Computed values

Within GGA-PBEsol, bcc Mo Σ5 (310)[001] symmetrical tilt grain boundary with As impurity (1 solute atom per 0.78 nm²) (remark: only its sign in r2SCAN was checked against measurements) is found to have an effect of solute on work of separation, per solute atom, Rice-Wang (positive = cohesion-enhancing, negative = embrittling), ground-state solute site on either fracture surface of -2.18 eV. Mg solute atom in the Σ9 (114)/[1-10] symmetric tilt GB of face-centred cubic Ir (1 solute atom per 1.25 nm²) was studied in GGA-PBEsol (remark: only its sign in r2SCAN was checked against measurements; the parted cell's thin grains changed as it relaxed), where its effect of solute on work of separation, per solute atom, Rice-Wang (positive = cohesion-enhancing, negative = embrittling), ground-state solute site on either fracture surface equals -0.90 eV. Within GGA-PBEsol, Ru substituting for Co at the Σ3 (112)[1-10] symmetric tilt grain boundary in fluorite CoSi2 (one solute atom per 1.04 nm²) (remark: not checked against measurements; the fracture surfaces are metastable) is found to have a Rice-Wang change in work of separation per solute atom, solute left in its as-cleaved position (negative if embrittling) of 0.51 eV.